At the r²SCAN+rVV10 level, C5H5CuN6O in P21/c shows an average Bader volume of Cu of 13.0 Å^3, an average Bader volume of C of 8.3 Å^3, an average Bader volume of O of 17.4 Å^3, an average Bader volume of N of 14.1 Å^3 and an average Bader volume of H of 4.4 Å^3.

According to r2SCAN meta-GGA, ScPd7Te2 (scandium palladium telluride) in I4/mmm has a bandgap calculated with spin–orbit coupling (SOC) of 0.00 eV.

According to r²SCAN+rVV10, RbLiBrCl in Cmcm has a distance to the convex hull of 3 meV per atom, an E_coh of 3.36 eV/atom and a volumetric mass density of 3.08 g/cm³.

At the r2SCAN meta-GGA level, the Mo-Cr-Ir compound MoCrIr6 in P-6m2 (remark: metallic, and in good metals electrons carry most of the heat) shows a B/G ratio of 1.81, a longitudinal wave velocity of 5.52 km s⁻¹, a transverse sound velocity of 3.12 km s⁻¹, an average elastic wave velocity v_m of 3.47 km s⁻¹, a Debye temperature of 427 K and a minimum phonon thermal conductivity of 1.1 W m-1 K-1.

According to r²SCAN+rVV10, Ba5SiBi2 in Pnma has an effective mass of holes in the b direction of 0.88 m₀, an a-axis hole mass m_h,a of 1.0 m₀ and a hole eff. mass (c direction) of 2.8 m₀.

At the r²SCAN+rVV10 level, CsNaInI3 (cesium sodium indium iodide) in P2_1/m shows an average volume per atom of 42.9 Å³/atom.

According to r2SCAN meta-GGA, YFe6Ge6 in P6/mmm has a ΔH_f of -0.21 eV/atom.

According to r2SCAN meta-GGA, KAg2ZrF8 in P-1 has a ΔH_f of -2.69 eV/atom.

At the r²SCAN+U level, Ba4Fe2PtO10 in Cmce shows a distance to the convex hull of 0.0 meV per atom, a volumetric mass density of 6.77 g/cm³ and a formation energy with SOC of -2.216 eV/atom.

According to r²SCAN+rVV10 shifted to the HSE06 gap, Tl3Ca2TaS6 (thallium calcium tantalum sulfide) in C2/m has a long-wavelength refractive index of 2.92, a high-frequency dielectric constant of 8.50, a refractive index at 589 nm of 3.68, a birefringence Δn at long wavelengths of 0.447, a 589 nm birefringence of 1.194 and a direct absorption onset at α = 1 μm⁻¹ of 1.61 eV.

According to r2SCAN meta-GGA, Ca3Ag3SbP2 in P-62m has a bulk modulus K of 68 GPa.

According to r2SCAN meta-GGA, La2RuCuN (lanthanum ruthenium copper nitride) in P4/mmm has an average Bader volume of La of 22.4 Å^3, an average Bader volume of Ru of 23.3 Å^3, an average Bader volume of Cu of 24.9 Å^3 and an average Bader volume of N of 11.1 Å^3.

According to r2SCAN meta-GGA, the Ag-Au-In compound Ag2AuIn in I4/mmm has a nearest-neighbour spacing d(Ag–Ag) of 2.89 Å and an Au–In nearest-neighbor distance of 2.89 Å.

At the r2SCAN meta-GGA level, LaCuHf2N4 (lanthanum copper hafnium nitride) in Cmcm shows a band gap pressure coefficient of -14.4 meV/GPa, a calculated change in band gap per unit volumetric strain of 2.95 eV, a calculated derivative of the smallest direct gap with respect to ln V of 2.31 eV and a bulk modulus B of 204 GPa.

At the r²SCAN+rVV10 level, CuAlCl4 in Pna21 shows a 44 component of the elastic stiffness tensor in Voigt notation of 8.9 GPa, a 55 component of the elastic stiffness tensor in Voigt notation of 7.3 GPa and a 66 component of the elastic stiffness tensor in Voigt notation of 10.1 GPa.

At the r2SCAN meta-GGA level, the Au-Al-Sn compound Au2Al2Sn in I4/mmm shows a bandgap calculated with spin–orbit coupling (SOC) of 0.00 eV.

According to r2SCAN meta-GGA, PbO2 (lead oxide) in I4_1/amd has a hole effective mass in the ab plane of 2.2 m₀ and a hole eff. mass (c direction) of 6.1 m₀.

At the r²SCAN+rVV10 level, C12H9Br2IN2Zn in P-1 shows a m_e* at 12° from the (010) plane normal of 2.8 m₀, an effective mass of electrons at an angle of 17° to the normal of the (100) plane of 8.0 m₀ and an electron mass 7° off the c-axis of 17 m₀.

At the r2SCAN meta-GGA level, Li3Sc3HfS8 (lithium scandium hafnium sulfide) in R-3m shows a calculated minimum direct band gap of 1.72 eV and a bandgap calculated with spin–orbit coupling (SOC) of 1.67 eV.

At the r2SCAN meta-GGA level, Ta5Ga2As (tantalum gallium arsenide) in Fmmm shows an imaginary dielectric function ε_2 (interband only) at 0.5 eV of 65, an imaginary dielectric function ε_2 (interband only) at 0.75 eV of 44, an imaginary dielectric function ε_2 (interband only) at 1 eV of 33, an imaginary dielectric function ε_2 (interband only) at 1.25 eV of 27, an imaginary dielectric function ε_2 (interband only) at 1.5 eV of 28 and an imaginary dielectric function ε_2 (interband only) at 2 eV of 23.

At the r²SCAN+U level, SrCe3V4O16 (strontium cerium vanadium oxide) in P-4m2 shows a ΔH_f of -3.11 eV/atom.

At the r²SCAN+rVV10 level, C7H11NOS in P-1 shows a nitrogen 2p occupation number per atom of 3.7, an occupied N 2p band centre relative to the VBM of -5.45 eV, a sulfur 3p occupation number per atom of 4.1 and an occupied S 3p band centre relative to the VBM of -2.14 eV.

At the HSE06 hybrid DFT level, CeAg3I8 (cerium silver iodide) in R-3m shows a calculated bandgap energy of 0.00 eV.

At the r²SCAN+U level, K2LiMnO4 (potassium lithium manganese oxide) in C2/m shows a conduction-band effective mass at 3° from the a axis of 3.9 m₀, an electron effective mass along b of 7.9 m₀ and a conduction-band effective mass at 3° from the normal to the (001) plane of 30 m₀.